First-principles data

- bare α-Al2O3(0001), ordered monolayer of the phosphonic acid C11H23O3P (R-PO(OH)2 → RPO3H* + H*, R = undec-10-enyl, H* on a surface anion): r2SCAN+rVV10 on rev-vdW-DF2 geometries (remark: this kind of calculation missed its lab check; at one density or more, protons moved, so the layer isn't quite the equation's product; at one density or more, includes a rearrangement of the surface) grafting density giving the lowest per-molecule energy (of 2.56, 3.41 and 5.11) 2.56 molecules/nm²
- bare Cu(111) substrate, ordered monolayer of the carboxylic acid C11H5F17O2 (R-COOH → RCOO* + ½ H2, R = 1H,1H,2H,2H-perfluorodecyl): r2SCAN+rVV10 on rev-vdW-DF2 geometries (remark: this kind of calculation missed its lab check) grafting density giving the lowest per-molecule energy (of 2.6, 3.04 and 3.64) 3.64 molecules/nm²
- bare (-111)-oriented monoclinic HfO2 surface, ordered monolayer of the thiol C11H25NS (R-SH → RS* + H*, R = 11-aminoundecyl, H* on a surface anion): rev-vdW-DF2 (remark: this kind of calculation missed its lab check; at one density or more, protons moved, so the layer isn't quite the equation's product) more stable of the coverages 2.29 and 4.58 by energy per molecule 2.29 molecules/nm²
- clean (111) facet of Cu2O, ordered monolayer of the alcohol C8H18O (R-OH → RO* + H*, R = octyl, H* on a surface anion): rev-vdW-DF2 (remark: this kind of calculation missed its lab check; a non-stoichiometric surface may be more stable; at one density or more, not every molecule is bonded to the surface; at one density or more, protons moved, so the layer isn't quite the equation's product; at one density or more, includes a rearrangement of the surface) more stable of the coverages 3.23 and 4.84 by energy per molecule 3.23 molecules/nm²